HSEsol run on strontium fluorosilicate (SrSiF6) (#148) finished: magnetic moment = 0.00 μB per atom
the study of adsorption in BEEF-vdW (on RPBE's structures) run on Y2Ni3In5 (Cmc21), (010) surface finished: spread of the adsorption energy of H over BEEF-vdW's ensemble = 0.09 eV, spread of the adsorption energy of CO over BEEF-vdW's ensemble = 0.11 eV, spread of the adsorption energy of H less that of CO over BEEF-vdW's ensemble = 0.15 eV
a hydrogen-like model (on r2SCAN+rVV10's band mass) run on Sb8Se9S3 (P-1), interstitial Ga (remark: a hydrogen-like estimate) finished: defect's donor level by DD-RSH-CAM, below the conduction-band bottom = 0.00 eV
r²SCAN run on MnPd5S (#123) finished: volume = 15.2 Å³ per atom